- 3C-SiC: PBE (remark: doubtful: it includes the strain energy of another functional's geometry) ΔHf -0.27 eV atom⁻¹ [measured: formation enthalpy = -65.3 kJ/mol (cubic, beta, 298.15 K)]
- Ni2B (space group I4/mcm, #140): PBE (remark: doubtful: it includes the strain energy of another functional's geometry) ΔHf -0.27 eV atom⁻¹ [measured: formation enthalpy = -63.8 kJ/mol (tetragonal, 298 K)]
- Ta3CN2 (space group Ama2, #40): PBEsol ΔHf -1.02 eV atom⁻¹
- Li2Pd3SN8 (space group R-3m): RPBE (remark: doubtful: it includes the strain energy of another functional's geometry) ΔHf 0.97 eV atom⁻¹
- AlB2-type ZrB2 (space group P6/mmm, #191): LDA ΔHf -1.10 eV atom⁻¹ [measured: formation enthalpy = -78 kcal/mol, or -1.13 eV/atom (C32, 298 K)]
- PbSiGe18 (space group Pm, #6): r²SCAN (remark: doubtful: it includes the strain energy of another functional's geometry) ΔHf 0.05 eV atom⁻¹
- PdNiGe2 (space group P2_1/m, #11): rev-vdW-DF2 (remark: doubtful: it includes the strain energy of another functional's geometry) ΔHf -0.38 eV atom⁻¹
- Pb3CSe (space group P3m1), sheet, 1 layer: PET-MAD-S 1.6 (machine-learned potential) (remark: doubtful: it includes the strain energy of another functional's geometry) ΔHf 0.47 eV atom⁻¹
- orthorhombic InVO4: LDA (remark: doubtful: it includes the strain energy of another functional's geometry) ΔHf -2.33 eV atom⁻¹
- ordered AlP0.5As0.5 (space group R3m, #160): PBE+D3(BJ) (remark: doubtful: it includes the strain energy of another functional's geometry) ΔHf -0.50 eV atom⁻¹
- ordered ZnS0.8Te0.2 (space group I-4m2, #119): AM05 ΔHf -0.58 eV atom⁻¹
- ThTe3 (space group P21/m): r2SCAN+rVV10 (remark: doubtful: it includes the strain energy of another functional's geometry) ΔHf -1.14 eV atom⁻¹